Calculated properties

1. Rb2PtSe2 in Immm, +3.6% biaxial strain in the (100) plane, other dimensions held: DFT-PBEsol total energy per atom referenced to zero strain 12.82 meV/atom, average in-plane normal stress (+ tensile, − compressive) 1.826 GPa
2. BSi2As in I-42d, -0.5% biaxial strain parallel to (100): DFT (LDA) total energy per atom referenced to zero strain 0.580 meV/atom, average in-plane normal stress (+ tensile, − compressive) -1.145 GPa
3. half-Heusler VFeSb, [001] axis strained uniaxially by +1%: WC total energy per atom referenced to zero strain 1.100 meV/atom, uniaxial stress (tension positive) 2.344 GPa
4. Hf2Ge in I4/mcm, +4.5% uniaxial deformation along [100], cell otherwise fixed: r2SCAN+SOC total energy per atom referenced to zero strain 29.72 meV/atom, uniaxial stress (tension positive) 10.57 GPa